Computed values

DFT-r2SCAN run on Th2Ir2Pt4Ga in C2/m finished: magnetization M = 0.0 μB per atom
DFT-r2SCAN run on rhombohedral VTi₈B₁₈ in R3̄m finished: magnetization M = 0.0 μB per atom
r2SCAN+rVV10 run on tetragonal titanium nitride fluoride in P4/mmm finished: magnetization M = 0.0 μB per atom
r2SCAN+rVV10 run on trigonal Al₂Ni₃Se₆ in P3̄m1 (remark: the magnetic order is undecided) finished: magnetization M = 0.2 μB per atom
r2SCAN+rVV10 run on orthorhombic CaLiSb in Pnma finished: magnetization M = 0.0 μB per atom
r2SCAN+rVV10 run on orthorhombic diarsenic pentoxide in Pnma finished: magnetization M = 0.0 μB per atom
r2SCAN+rVV10 run on orthorhombic radium dichloride in Pnma finished: magnetization M = 0.0 μB per atom
DFT-r2SCAN run on orthorhombic stannous oxide in Pca2₁ finished: magnetization M = 0.0 μB per atom
DFT-r2SCAN run on rhombohedral Ta₄Sr₃O₁₂F₂ in R3̄m finished: magnetization M = 0.0 μB per atom
DFT-r2SCAN run on cubic ZnIr₂Zr in Fm3̄m finished: magnetization M = 0.0 μB per atom
DFT-r2SCAN run on cubic AcO in Fm3̄m finished: magnetization M = 0.0 μB per atom
r2SCAN+rVV10 run on tetragonal Y₂LiI₃ in I4/mmm finished: magnetization M = 0.0 μB per atom